Simulation summary

When the gas-phase protolysis of the aluminum complex Al(N(CH3)2)3 by N2H4 to give Al(N(CH3)2)2(NH2NH) + HN(CH3)2 is calculated with transition-state theory with Eckart tunneling on PBE0-D3(BJ)//ωB97X-D3(BJ) (remark: the same calculation in ωB97M-V missed its lab check on rates; a lower saddle may exist; overstated, as the saddle lies below the reactants), the log10 of the high-pressure-limit rate constant (cm³ molecule⁻¹ s⁻¹) at 100 °C is -10.0, the log10 of the high-pressure-limit rate constant (cm³ molecule⁻¹ s⁻¹) at 200 °C is -10.7, the log10 of the high-pressure-limit rate constant (cm³ molecule⁻¹ s⁻¹) at 300 °C is -11.3 and the log10 of the high-pressure-limit rate constant (cm³ molecule⁻¹ s⁻¹) at 400 °C is -11.6.
We ran r2SCAN with HSE06 band edges on a Ti interstitial defect in gallium aluminum phosphide Ga3AlP4 [P-43m] (chemically ordered alloy, growth conditions giving the lowest formation energy, Δμ(Ti) = -1.6 eV with respect to elemental Ti) (remark: a lower state may be missing; an unsure finite-size correction; not checked against measurements) and found that its formation energy in the +4 charge state with the Fermi level at the valence band maximum is 1.17 eV and its formation energy in the +3 charge state with the Fermi level at the valence band maximum is 1.17 eV.
When a free-standing (10-10) film of 10 cation layers cut from α (corundum, R-3c) Ga2O3 (indexed on a 5.0 × 5.0 × 13.4 Å cell, with 3 HF taken up on each face per 67 Å² cell) is calculated with r2SCAN+rVV10 (remark: not checked against measurements), the (d_1,2 − d_bulk)/d_bulk for cation planes numbered from the surface (mean over both sides of the slab) is -0.5 %, the (d_2,3 − d_bulk)/d_bulk for cation planes numbered from the surface (mean over both sides of the slab) is 3.0 %, the (d_3,4 − d_bulk)/d_bulk for cation planes numbered from the surface (mean over both sides of the slab) is -1.3 %, the (d_4,5 − d_bulk)/d_bulk for cation planes numbered from the surface (mean over both sides of the slab) is 0.6 % and the (d_5,6 − d_bulk)/d_bulk for cation planes numbered from the surface (mean over both sides of the slab) is -0.8 %.
When Hf incorporated on the Si sublattice adjacent to Mg incorporated on the Si sublattice in β-N4Si3 (charge -1, spin 1/2, about Cs symmetry, nucleus: N with 3 Si at 1.75 to 1.77 Å, 2.86 Å from the atom with the most spin, mean of 2 alike) is calculated with r2SCAN on HSE06 geometries, the ¹⁴N nuclear quadrupole coupling constant is -1.36 MHz and the Voronoi atomic spin population ρ is 0.086 electrons.